Computed values

[optB88-vdW on rev-vdW-DF2 geometries] pristine (111) facet of Ni, ordered monolayer of the thiol C6H6S (R-SH → RS* + ½ H2, R = phenyl), areal density 4.81 nm⁻², 2-molecule supercell (remark: not checked against measurements; uncertain by about 0.2 μB): spin moment change Δm_s of the FM slab on coating = -0.4 μB per molecule